Simulation summary

crystal; symmetry; case; functional; remark; result
V₂P; Pnma; -; PBEsol+SOC; -; density of states within about 0.4 eV of the Fermi level 0.823 states/eV per atom
Ta2Ir5RuAl4; I4/mmm; -; HISS; -; density of states within about 0.4 eV of the Fermi level 0.276 states/eV per atom
W₆Si₃C₂N; P2; -0.5% biaxial strain in the (001) plane; DFT-LDA; -; density of states within about 0.4 eV of the Fermi level 0.485 states/eV per atom
MnFe₁₁Ir₄; Pm3̄m; -1.6% biaxial strain in the (001) plane; OFR2; -; "density of states within about 0.4 eV of the Fermi level 0.841 states/eV per atom; spin polarisation near the Fermi level 14.28 %; largest spin moment on one atom 2.806 μB; energy relative to the unstrained cell 6.471 meV/atom; mean in-plane stress, positive in tension -4.772 GPa"
Ta4ReS10; Cm; on the lattice of Ta4ReSe10; rVV10; -; "density of states within about 0.4 eV of the Fermi level 0.424 states/eV per atom; spin polarisation near the Fermi level -2.91 %; largest spin moment on one atom 0.203 μB"
CrMoPt2Ni12; Cmmm; -; r2SCAN meta-GGA; -; "density of states within about 0.4 eV of the Fermi level 1.274 states/eV per atom; spin polarisation near the Fermi level -20.69 %; largest spin moment on one atom 2.704 μB"
Zr3In2S6; C2/m; -2.25% biaxial strain in the (010) plane; AM05; -; density of states within about 0.4 eV of the Fermi level 0.382 states/eV per atom
ordered Zr₀.₃₇₅Hf₀.₆₂₅Si; Pm; on the lattice of Zr3Ti5Si8; WC; -; density of states within about 0.4 eV of the Fermi level 0.255 states/eV per atom
In₄HgTe₃; Pmmm; -; GGA-PBEsol; -; density of states within about 0.4 eV of the Fermi level 0.436 states/eV per atom
TiW₂CrN₄; P3m1; P3m1 order with 9% unlike pairs; v2-sregTM; -; density of states within about 0.4 eV of the Fermi level 0.554 states/eV per atom
NbW₅Mo₆; Immm; -; BEEF-vdW; -; density of states within about 0.4 eV of the Fermi level 0.506 states/eV per atom
Sc₃Hf₂TaRu₆; Cmmm; -; GGA-PBEsol; -; "density of states within about 0.4 eV of the Fermi level 0.366 states/eV per atom; shear modulus (Hill average) 97.56 GPa; Young's modulus (Hill average) 250.3 GPa; Poisson's ratio (Hill average) 0.283; longitudinal speed of sound in a polycrystal 5.404 km/s; transverse speed of sound in a polycrystal 2.974 km/s"
NbSnTeS₂Se; Cm; -; rVV10; -; density of states within about 0.4 eV of the Fermi level 0.383 states/eV per atom
Zr2Pt2Se5Te3; Pm; -1.6% uniaxial strain along [100]; r2SCAN+rVV10; -; "density of states within about 0.4 eV of the Fermi level 0.215 states/eV per atom; energy relative to the unstrained cell 1.697 meV/atom; uniaxial stress, positive in tension -1.320 GPa"
VCoGe; Pnma; -2.4% biaxial strain in the (001) plane, other dimensions held; r2SCAN meta-GGA; doubtful: the average over energy may be far from the value at the Fermi level itself, and can even change the other way; density of states within about 0.4 eV of the Fermi level 0.721 states/eV per atom
Ta₃Ti₃WIr₅; Cmm2; at 10 GPa; MS-B86bl; -; density of states within about 0.4 eV of the Fermi level 0.608 states/eV per atom